* NbAuAl in P-6m2, on the lattice of HfAuAl: MACE-MPA-0 (machine-learned potential) (remark: without LO-TO splitting) highest zone-center phonon frequency 275 cm-1
* Mg4SSe3 in Pm-3m, -1.5% uniaxial strain along [001]: DFT (PBEsol) (remark: without LO-TO splitting) highest zone-center phonon frequency 268 cm-1
* tetragonal Rh₄V in #87: PET-OMat-S (machine-learned potential) (remark: without LO-TO splitting) highest zone-center phonon frequency 218 cm-1
* tetragonal Ga₂GeMgN₄ in #82: DFT (PBEsol) (remark: without LO-TO splitting) highest zone-center phonon frequency 696 cm-1